Simulation summary

Fm-3m LaH2(110) on Fm-3m SrF2(110), fit 3 by r2SCAN+rVV10 with HSE06 band edges (remark: this method failed a lab check: a barrier's change between two metals on one substrate) → E_c − E_F at the interface 1.39 eV, E_F − E_v at the interface 7.68 eV
film of ZrPtGe(001) on CaO(100), fit 2 by r2SCAN+rVV10 with HSE06 band edges (remark: this method failed a lab check: a barrier's change between two metals on one substrate) → E_c − E_F at the interface 1.98 eV, E_F − E_v at the interface 3.33 eV
TiAl on ZnTe(110) by r2SCAN with HSE06 band edges (remark: this method failed a lab check: a barrier's change between two contacts on one III–V crystal; this method failed a lab check: a barrier's change between two nitrides or other such compounds on Si or Ge) → E_c − E_F at the interface 1.10 eV, E_F − E_v at the interface 0.864 eV
interface between Ga0.6Zr0.4O1.7 and 4H-SiC by r2SCAN with hybrid band edges (remark: a learned potential made the glass; this method failed a lab check: barrier for electrons) → ΔE_c (insulator relative to the semiconductor) -0.0670 eV
film of Cu(111) on BAs(111)A, fit 2 by r2SCAN+rVV10 with HSE06 band edges (remark: this method failed a lab check: a barrier's change between two metals on one substrate) → E_c − E_F at the interface 1.09 eV, E_F − E_v at the interface 0.660 eV
film of Au(100) on CoF2(110) by r2SCAN+rVV10 with HSE06 band edges (remark: this method failed a lab check: a barrier's change between two metals on one substrate) → E_c − E_F at the interface 2.70 eV, E_F − E_v at the interface 2.26 eV
film of TaS2(0001) on ScF3(110) by r2SCAN+rVV10 with HSE06 band edges (remark: this method failed a lab check: a barrier's change between two metals on one substrate) → E_c − E_F at the interface 2.91 eV, E_F − E_v at the interface 5.88 eV
film of Ti3AlN(100) on MgO(100) by r2SCAN+rVV10 with HSE06 band edges (remark: this method failed a lab check: a barrier's change between two metals on one substrate) → E_c − E_F at the interface 2.19 eV, E_F − E_v at the interface 4.50 eV
R-3m PtCoO2(01-12) on F-43m ZnSe(110) by r2SCAN+rVV10 with HSE06 band edges (remark: this method failed a lab check: a barrier's change between two metals on one substrate) → E_c − E_F at the interface 1.20 eV, E_F − E_v at the interface 1.14 eV
film of PtSi(100) on 4H SiC(0001)A by r2SCAN+rVV10 with HSE06 band edges (remark: this method failed a lab check: a barrier's change between two metals on one substrate) → E_c − E_F at the interface 1.84 eV, E_F − E_v at the interface 1.30 eV
film of ScPt3(100) on NaCl(100) by r2SCAN+rVV10 with HSE06 band edges (remark: this method failed a lab check: a barrier's change between two metals on one substrate) → E_c − E_F at the interface 2.00 eV, E_F − E_v at the interface 4.69 eV
film of TaAs2(20-1) on LiOH(001) by r2SCAN+rVV10 with HSE06 band edges (remark: this method failed a lab check: a barrier's change between two metals on one substrate) → E_c − E_F at the interface 2.89 eV, E_F − E_v at the interface 3.30 eV